First-principles data

CuBS<sub>2</sub> (space group P2<sub>1</sub>, No. 4) | r2SCAN meta-GGA (remark: signs depend on the cell's orientation) | ionic contribution to the electro-optic coefficient r<sub>61</sub>: 0.28 pm/V | ionic contribution to the electro-optic coefficient r<sub>12</sub>: 0.52 pm/V | ionic contribution to the electro-optic coefficient r<sub>22</sub>: 0.41 pm/V | ionic contribution to the electro-optic coefficient r<sub>43</sub>: -0.26 pm/V | ionic contribution to the electro-optic coefficient r<sub>63</sub>: 0.83 pm/V | ionic contribution to the electro-optic coefficient r<sub>32</sub>: 0.31 pm/V
magnesium sesquicarbide (space group Pnnm, No. 58) | r2SCAN meta-GGA (remark: without LO-TO splitting) | highest Γ-point phonon frequency: 1753 cm⁻¹
MgInMoO4 (space group Imma) | r2SCAN+U and HSE06 | clamped-ion dielectric permittivity ε(∞): 4.08 | ionic dielectric constant ε<sub>ion</sub>: 4.98 | optical index n: 2.02 | birefringence Δn: 0.210 | below-gap reflectance: 0.114 | electronic part of the polarisability (α<sub>el</sub>): 10.6 Å³ per formula unit
CaMn<sub>8</sub>S<sub>16</sub> (space group P-3m1, No. 164), at a temperature of 600 K | r2SCAN+rVV10 | median heat-carrier MFP: 15 nm | median group speed of heat-conducting phonon modes: 2.9 km/s | median lifetime of heat-carrying phonons: 4.5 ps